First-principles data

According to r²SCAN, LiTiTe2 (space group P-3m1) has a R at λ = 450 nm of 31 %, a R at λ = 550 nm of 34 %, a R at λ = 633 nm of 32 % and a R at λ = 650 nm of 32 %. At the r2SCAN+rVV10 level, ZrBi3 (space group Cmcm) shows a R at λ = 450 nm of 59 %, a R at λ = 550 nm of 61 %, a R at λ = 633 nm of 60 % and a R at λ = 650 nm of 60 %. According to r2SCAN+rVV10, Zr2PI2 (space group P-3m1) has a R at λ = 450 nm of 32 %, a R at λ = 550 nm of 21 %, a R at λ = 633 nm of 27 % and a R at λ = 650 nm of 29 %. At the r²SCAN level, Mg2IrAg (space group P4/mmm) shows a R at λ = 450 nm of 50 %, a R at λ = 550 nm of 63 %, a R at λ = 633 nm of 67 % and a R at λ = 650 nm of 67 %. At the r²SCAN level, Y3IrPd2 (space group Cmmm) shows a R at λ = 450 nm of 38 %, a R at λ = 550 nm of 45 %, a R at λ = 633 nm of 57 % and a R at λ = 650 nm of 59 %. According to r²SCAN, CoSnS (space group Pmn2_1) has a R at λ = 450 nm of 45 %, a R at λ = 550 nm of 53 %, a R at λ = 633 nm of 49 % and a R at λ = 650 nm of 49 %. According to r²SCAN, Sc4AgZn2Ga (space group R-3m) has a R at λ = 450 nm of 48 %, a R at λ = 550 nm of 47 %, a R at λ = 633 nm of 49 % and a R at λ = 650 nm of 49 %. At the r²SCAN level, Ni2CoTe2 (space group Ibam) shows a R at λ = 450 nm of 52 %, a R at λ = 550 nm of 56 %, a R at λ = 633 nm of 60 % and a R at λ = 650 nm of 60 %. At the r²SCAN level, Rh4BeSi2 (space group P4/mmm) shows a R at λ = 450 nm of 44 %, a R at λ = 550 nm of 48 %, a R at λ = 633 nm of 53 % and a R at λ = 650 nm of 53 %. At the r²SCAN level, PtSc6Se5 (space group C2/m) shows a R at λ = 450 nm of 25 %, a R at λ = 550 nm of 32 %, a R at λ = 633 nm of 37 % and a R at λ = 650 nm of 39 %. At the r²SCAN level, WRu2Pt (space group P4/mmm) shows a R at λ = 450 nm of 65 %, a R at λ = 550 nm of 67 %, a R at λ = 633 nm of 69 % and a R at λ = 650 nm of 69 %. At the r²SCAN level, Zr3SiN (space group Cmcm) shows a R at λ = 450 nm of 47 %, a R at λ = 550 nm of 46 %, a R at λ = 633 nm of 48 % and a R at λ = 650 nm of 48 %.